Hf(CH₃O)(CH₃)₃···Al(CH₃O)(CH₃)₂ product complex formed by gas-phase ligand exchange between Hf(CH₃O)₂(CH₃)₂ and Al(CH₃)₃, singlet state
functional: ωB97X-D3(BJ)
scissile Hf–O bond distance: 2.17 angstrom
Mayer bond order of the reaction's scissile Hf–O bond: 0.49
scissile Al–C bond distance: 4.42 angstrom
Mayer bond order of the reaction's scissile Al–C bond: 0.00
d(Hf–C) for the bond formed by the reaction: 2.22 angstrom
Mayer bond order of the new Hf–C bond made by the reaction: 1.04

AlI₃ on Al-terminated Al₃Ta(110) with 5.7 I atoms per nm² preadsorbed, 1.4 nm² surface supercell
functional: r2SCAN+rVV10//rev-vdW-DF2
remark: the same calculation in rev-vdW-DF2 missed its lab check on clean surfaces; the layer rearranges into a higher form than its reference, and a lower one may exist; an adsorbed state may be short-lived
energy of adsorption (negative = exothermic): -0.10 eV
adsorption energy penalty vs. the clean surface (positive = weaker binding): 2.65 eV